DFT results

crystal & system & functional & remark & result \\
\hline
oxygen vacancy with an added hydrogen atom near the interface of amorphous SiO$_2$ deposited on β-Ga$_2$O$_3$($\bar{2}$01) & 1.0 Å from interface 1 on the β-Ga$_2$O$_3$ side & HISS & one site in one model; a metastable level in HSE06; the passivant doesn't stay bonded at the defect; the defect moves or rebonds away from this site; its depth differs with its charge; the same calculation in HSE06 missed its lab check & Fermi-level position of the +2/+1 charge-state crossover above the β-Ga$_2$O$_3$ VBM 2.87 eV \\
C on O's site with added H near the interface of amorphous Al2O3 on β-Ga2O3(-201) & 0.8 Å from interface 1 on the β-Ga$_2$O$_3$ side & TASK & one site in one model; the passivant doesn't stay bonded at the defect; includes a wider rearrangement of the stack; an unsure charge correction; the same calculation in HSE06 missed its lab check & Fermi-level position of the +5/+1 charge-state crossover above the β-Ga$_2$O$_3$ VBM 2.01 eV \\